Au2ZnSiSe4 (Pmn21), -1% uniaxial strain along [001] by DFT-PBEsol => electron effective mass 0.23 m_e
SrPbSSe (R3m) by DFT (LDA) => bulk modulus 57 GPa
Au$_{2}$ZnSnS$_{4}$ (I$\bar{4}$2m), same cell size and shape as Ag$_{2}$ZnSnS$_{4}$ by DFT (LDA) => calculated band gap 0.00 eV
Zr$_{2}$Ti$_{2}$Fe$_{2}$As$_{3}$ (Ima2) by DFT-r2SCAN => density of states within about 0.4 eV of the Fermi level 0.598 states/eV per atom, energy relative to the Amm2 order 48.89 meV/atom
Sc$_{2}$MnRh$_{3}$ (Cmmm) by DFT-PBEsol => lattice constant a 4.359 Å, lattice constant b 13.14 Å, lattice constant c 3.189 Å, density 8.248 g/cm³, mean distance to the nearest neighbour 2.668 Å
PtPd2Ni4 (R3m), spins ferromagnetic by DFT-r2SCAN => magnetic moment 0.58 μB/atom
Ga$_{7}$As$_{6}$Sb (R3m), +2% biaxial strain parallel to (0001) by DFT-HSE06 => calculated band gap 0.37 eV
Mn2HgC (R-3m) by PET-OMat-S (machine-learned potential) => lowest optical phonon at the zone centre (negative if imaginary) 69.92 cm⁻¹
C$_{6}$H$_{3}$Cl$_{2}$NO$_{2}$ (P2$_{1}$/m) by r2SCAN+D4 (remark: doubtful) => hole mass (harmonic mean over directions) 4.596 m_e
RhSn$_{2}$ (Fm$\bar{3}$m) by DFT-r2SCAN => formation energy -0.40 eV/atom
NaTaO$_{2}$ (P6$_{3}$/mmc) by DFT-PBEsol => elastic Debye temperature 528.5 K
InB$_{3}$N$_{2}$P$_{2}$ (Pmm2) by rev-vdW-DF2 => reflectance at 589 nm 35.09 %, refractive index at 589 nm 3.092, extinction coefficient at 589 nm 1.520, refractive index at 193 nm 2.929, extinction coefficient at 193 nm 0.853